According to r2SCAN, RbZnSb (P63/mmc) has a hole mass (harmonic mean over directions) of 0.118 m_e.
At the PBEsol level, Cs₂CdZrO₄ (I4̄, tetragonal) (remark: doubtful) shows a hole mass (harmonic mean over directions) of 3.091 m_e.
At the AM05 level, Li₃SbO₄ (P4̄3n, cubic) (remark: doubtful) shows a hole mass (harmonic mean over directions) of 1.642 m_e.
At the r2SCAN level, CsRb₃AuI₂Cl (Pm, monoclinic) (remark: doubtful) shows a hole mass (harmonic mean over directions) of 2.116 m_e.
According to r2SCAN, RbKS (F4̄3m, cubic) (remark: doubtful) has a hole mass (harmonic mean over directions) of 3.022 m_e.
According to revTPSS, PbAg₂Se₂ (P3̄m1, trigonal) (remark: doubtful: the gap is so narrow that the bands may be inverted) has a hole mass (harmonic mean over directions) of 0.346 m_e.
According to r2SCAN, BaYO₂Cl (P4mm, tetragonal) (remark: doubtful: two programs disagree under PBEsol) has a hole mass (harmonic mean over directions) of 4.431 m_e.
According to PBEsol, Ag₂SCl₆ (C2/m, monoclinic) has a hole mass (harmonic mean over directions) of 1.784 m_e.
At the r2SCAN level, Sr₂CaIn₂As₄ (C2/m, monoclinic) shows a hole mass (harmonic mean over directions) of 0.396 m_e and a highest zone-centre vibration of the computed cell of 229.3 cm⁻¹.
According to r²SCAN+D4, LiIn₂AsTe₂ (I4̄m2, tetragonal) has a hole mass (harmonic mean over directions) of 0.275 m_e.
According to PBEsol, SrScInSnO6 (R3) (remark: doubtful) has a hole mass (harmonic mean over directions) of 2.512 m_e.
At the LDA level, Sr₆Al₄As₅P₃ (P1, triclinic) shows a hole mass (harmonic mean over directions) of 0.296 m_e.
According to SCAN, Al4N3P (Cm) has a hole mass (harmonic mean over directions) of 0.402 m_e.
At the mBEEF level, Be₂CdPbSe₄ (I4̄, tetragonal) shows a hole mass (harmonic mean over directions) of 0.549 m_e.
According to SCAN, Sr₂Pb (Fm3̄m, cubic) has a hole mass (harmonic mean over directions) of 0.498 m_e.
At the r2SCAN level, Sr₂MgSb₂ (Cmc2₁, orthorhombic) shows a hole mass (harmonic mean over directions) of 0.344 m_e.